Simulation summary

Task: estimate the OFR2 result for Mo2NbSnS8 (space group Amm2, #38) (under uniaxial strain of -2.4% in the [001] direction).
Answer: DOS near EF (about ±0.4 eV) 0.401 states/eV per atom

Q: What does DFT (r2SCAN) give for Ir8Li3ZnGe4 (space group I4/mmm) (on the lattice of Co8Li3ZnGe4)?
A: The DOS near EF (about ±0.4 eV) is 0.161 states/eV per atom, the GH is 181.6 GPa, the E_Hill is 479.2 GPa, the elastic stiffness c11 is 694.2 GPa, the elastic stiffness c12 is 331.3 GPa and the elastic stiffness c13 is 297.8 GPa.

Task: estimate the DFT (PBEsol) result for MgNi8 (space group I4/mmm, #139) (ferromagnetic (001) planes stacked antiferromagnetically).
Answer: DOS near EF (about ±0.4 eV) 2.015 states/eV per atom, highest spin magnetic moment among all atomic sites 0.000 μ_B and total energy minus that of the run with ferromagnetic starting moments 19.49 meV per Ni atom

Task: estimate the v2-sregTM result for PdF2 (space group Pa-3).
Answer: DOS near EF (about ±0.4 eV) 0.737 states/eV per atom

Task: estimate the GAM result for Sn6Ge7C3 (space group Pm).
Answer: DOS near EF (about ±0.4 eV) 0.249 states/eV per atom

Task: estimate the DFT (r2SCAN) result for In7Pb5 (space group Pmm2, #25) ((001)-plane biaxial strain: +2.25%, cell clamped out of plane).
Answer: DOS near EF (about ±0.4 eV) 0.466 states/eV per atom and mean in-plane normal stress in the tension-positive convention 1.845 GPa

Q: What does MS-PBEl give for orthorhombic BiFeO3 (remark: not the ground state)?
A: The DOS near EF (about ±0.4 eV) is 0.180 states/eV per atom, the electron spin polarization in an energy window around EF is -32.99 % and the highest spin magnetic moment among all atomic sites is 4.129 μ_B.
Experiment gives BiFeO3 (perovskite, R3c) an ordered moment of 3.7 μB (for Fe, neutron diffraction).

Task: estimate the DFT (PBEsol) result for AgNi3Cu2 (space group P-3m1, #164) (with the lattice vectors of CoNi3Cu2).
Answer: DOS near EF (about ±0.4 eV) 1.152 states/eV per atom, electron spin polarization in an energy window around EF -16.06 %, GH 94.19 GPa, E_Hill 254.4 GPa, elastic stiffness c11 457.7 GPa and elastic stiffness c12 214.8 GPa